Calculated properties

Compound & Case & Functional & Remark & Reaction energy from separated reactants to separated products [eV] \\
\hline
•Ga≡As3 defect near the HfO$_2$/GaAs(110) interface & 1.0 Å into the GaAs from interface 1, the upper (110) face of GaAs against HfO2, total charge 0, reaction: Ga• + H2 → Ga-H + H & DFT-HSE06 & one path at one site in one model; an end point may not be fully relaxed; not checked against measurements & 1.44 \\